Calculated properties

Task: estimate the rev-vdW-DF2 on r²SCAN+rVV10 geometries result for one CH4 molecule in SiO2 in a low-density amorphous state (at one cell's lowest site, centred 3.45 Å from the nearest atom of the undisturbed glass, closest contact H to O 2.72 Å) (remark: not checked against measurements; the glass is a bond-switching model).
Answer: incorporation energy relative to the isolated gas species (negative if bound) -0.28 eV